Simulation summary

La2Ni3IrGe4 (#99), (103) surface plane, spin-restricted; r²SCAN; E_surf 1.3 J/m^2
TiGeO4 (#65), (100) surface plane; r2SCAN+rVV10; E_surf 1.1 J/m^2
YWN2 (#2), (20-1) surface plane; r²SCAN (remark: perhaps lowered by a distortion); E_surf 1.2 J/m^2
L12 YAl3 (#221), (111) surface plane; r²SCAN; E_surf 1.3 J/m^2
ordered Zr0.5Ti0.5Te2 (#10), (001) surface plane; r2SCAN+rVV10; E_surf 0.2 J/m^2
ThTaGe2 (Pnma), (103) surface; r2SCAN+rVV10; E_surf 1.6 J/m^2
NbPd2 (#71), (015) surface plane; r²SCAN; E_surf 2.2 J/m^2
AgCd2InS4 (#31), (010) surface plane; r2SCAN+rVV10; E_surf 0.5 J/m^2
A15 V3Ge, (211) surface plane; r²SCAN; E_surf 2.2 J/m^2
SrGa5 (P6/mmm), (21-30) surface; r2SCAN+rVV10; E_surf 0.7 J/m^2
Nb6AlSn (#200), (100) surface plane; r²SCAN; E_surf 2.1 J/m^2
ScNbP (#62), (001) surface plane; LDA; E_surf 2.2 J/m^2
Y3SiS2 (Immm), (103) surface; r2SCAN+rVV10; E_surf 0.9 J/m^2
Ho4Se3 (#166), (01-15) surface plane; r2SCAN+rVV10; E_surf 0.9 J/m^2
FeCo2Sn3 (#51), (100) surface plane; r²SCAN; E_surf 1.1 J/m^2
La3TlN (Pm-3m), (100) surface; r2SCAN+rVV10; E_surf 1.0 J/m^2